At the transition-state theory on HSE06-D3(BJ)//r2SCAN+rVV10 level, the reaction GeH2(g) + H* → GeH3* (insertion in a surface bond) at a surface Si atom that is rebonded to a step on H/Si(001)-(2×1) with rebonded SB-type steps (4.73 nm² cell) (remark: not checked against measurements) shows a log10 k_ads→TS (k in s⁻¹) at 400 °C of 10.6, a log10 k_ads→TS (k in s⁻¹) at 600 °C of 11.1, a log10 k_ads→TS (k in s⁻¹) at 800 °C of 11.4 and a log10 k_ads→TS (k in s⁻¹) at 1000 °C of 11.6.
According to transition-state theory on HSE06-D3(BJ)//r2SCAN+rVV10 with a ωB97M-V cluster correction, the etch step (*O)3SiH + HF(g) + H2O(g) → (*O)3SiF + H2(g) + H2O(g) (HF replacing H, with H2O as the proton's relay) on α-cristobalite SiO2(101) with 4.9 Si-H per nm² (1.63 nm² cell) (remark: r2SCAN+rVV10 missed its lab check on barriers) has a log10 of the elementary-step rate constant in s⁻¹ from the adsorbed state at T = 25 °C of -10.8, a log10 of the elementary-step rate constant in s⁻¹ from the adsorbed state at T = 250 °C of -1.5 and a log10 of the elementary-step rate constant in s⁻¹ from the adsorbed state at T = 600 °C of 3.3.
According to transition-state theory on HSE06-D3(BJ)//r2SCAN+rVV10 with a ωB97M-V cluster correction, the reaction SiH4(g) → SiH3* + H* (dissociative adsorption) at two bonded surface atoms (bare Ge and bare Ge) on H/Si(110) surface, H-covered everywhere but the reaction site (1.25 nm² cell) (remark: r2SCAN+rVV10 missed its lab check on barriers) has a log10 k_ads→TS (k in s⁻¹) at 800 °C of 7.7 and a log10 k_ads→TS (k in s⁻¹) at 1000 °C of 8.3.